Formula, System, Method, Remark, Result
the reaction SiHOC(CH3)(CHC(CH3)(O))* → SiOC(CH3)(CHC(CH3)(O))* + H* on Si-terminated NiSi2(111), -, RPBE//rev-vdW-DF2, not checked against measurements, "surface reaction energy ΔE, each adsorbate in its own cell 0.15 eV"
amorphous InGaZnO4 of low density (5.53 g/cm³), "O atom (bonded to 1 In and 2 Ga; 3.73 Å from the defect) at interstitial H (charge -1; as a hydroxyl; nearest metals Ga at 2.4 Å, Zn at 2.5 Å, Ga at 2.7 Å, In at 2.9 Å and Zn at 3.0 Å)", HSE06 on r²SCAN geometries, "such values missed their lab check; a learned potential made the glass; metals trap two of the electrons, and in HSE06 such forms are almost never as stable as charge +1; includes a lasting rearrangement of the glass", ¹⁷O C_Q 4.19 MHz
gas-phase silylation WH2Cp2 + SiH4 → WH2(SiH3)Cp + CpH, -, PBE0-D3(BJ)//ωB97X-D3(BJ), not checked against measurements; strong spin-orbit coupling is left out, 298 K enthalpy of the transition structure for elementary step 1 of 2 on the singlet PES relative to infinitely separated reactants 172.7 kJ/mol
zinc-blende-type GaN alloyed with Sc at a cation fraction of 66.7%, "σ = 0, single SQS configuration, Sc₃₂Ga₁₆N₄₈", HSE06 on r²SCAN+rVV10 geometries, not checked against measurements, "valence-band-edge shift from the wurtzite phase, referenced to the anions -1.21 eV; ΔCBM vs. wurtzite, anion alignment 0.01 eV"